First-principles data

Formula	Space group	Method	Shear modulus (VRH average) [GPa]	Young's modulus (Voigt–Reuss–Hill average) [GPa]	Single-crystal elastic constant C11 [GPa]	Single-crystal elastic constant C12 [GPa]	Single-crystal elastic constant C13 [GPa]	Single-crystal elastic constant C33 [GPa]
MgCu2Au	I-4m2	PET-MAD-S 1.6 (machine-learned potential)	36.99	99.35	122.3	99.60	91.04	142.6